Simulation summary

rhombohedral molybdenum disulfide, +1.6% [11-20] uniaxial strain by PBE+D3(BJ) => a-axis lattice constant 3.155 angstrom, c 17.89 angstrom, ρ_calc 5.119 g/cm^3, ⟨dNN⟩ 2.395 angstrom, minimum first-shell distance around S 2.394 angstrom, largest S–ligand distance in the first coordination shell 2.409 angstrom; vs observed: unstrained MoS2 (3R, R3m): density 5.0098 g/cm³ (single crystal); unstrained MoS2 (molybdenite-3R, R3m): a = 3.16, c = 18.45 Å
NaBaCeSbO₆ (space group No. 216) by PBEsol => a-axis lattice constant 8.390 angstrom, ρ_calc 5.827 g/cm^3, ⟨dNN⟩ 2.210 angstrom, minimum first-shell distance around Ce 2.201 angstrom, largest Ce–ligand distance in the first coordination shell 2.201 angstrom
Zr2TiVSi4 (space group Pmmm) by PBE => a-axis lattice constant 3.704 angstrom, cell length b 4.549 angstrom, c 7.573 angstrom, ρ_calc 5.122 g/cm^3, ⟨dNN⟩ 2.599 angstrom, minimum first-shell distance around Ti 2.552 angstrom
TaNbO₄ (space group No. 65), P = 12 GPa by PBEsol => a-axis lattice constant 6.882 angstrom, cell length b 6.892 angstrom, c 2.833 angstrom, ρ_calc 8.350 g/cm^3, ⟨dNN⟩ 1.979 angstrom, minimum first-shell distance around O 1.969 angstrom
CdI2-type hafnium diselenide by PBE+D3(BJ) => a-axis lattice constant 3.713 angstrom, c 6.081 angstrom, ρ_calc 7.694 g/cm^3, ⟨dNN⟩ 2.666 angstrom, minimum first-shell distance around Hf 2.666 angstrom, largest Hf–ligand distance in the first coordination shell 2.666 angstrom; vs observed: a = 3.748 Å (CdI2 type), density 7.46 g/cm³
orthorhombic copper(II) selenide, (001) biaxial strain, ε = +0.8% by PBEsol => a-axis lattice constant 3.894 angstrom, cell length b 7.064 angstrom, ρ_calc 6.173 g/cm^3, ⟨dNN⟩ 2.352 angstrom, minimum first-shell distance around Se 2.290 angstrom, largest Se–ligand distance in the first coordination shell 2.447 angstrom; vs observed: unstrained CuSe (klockmannite, P63/mmc): density 5.99 g/cm³ (natural mineral)
Pt4Bi7Sb (space group R3) by PBEsol => a-axis lattice constant 9.393 angstrom, c 11.76 angstrom, ρ_calc 13.12 g/cm^3, ⟨dNN⟩ 2.740 angstrom, minimum first-shell distance around Sb 2.682 angstrom, largest Sb–ligand distance in the first coordination shell 2.981 angstrom
Ni₃Sn₂Bi₂ (space group No. 12), (001) biaxial strain, ε = +3% by r2SCAN => a-axis lattice constant 12.86 angstrom, cell length b 4.227 angstrom, c 5.370 angstrom, ρ_calc 9.906 g/cm^3, ⟨dNN⟩ 2.685 angstrom, minimum first-shell distance around Sn 2.673 angstrom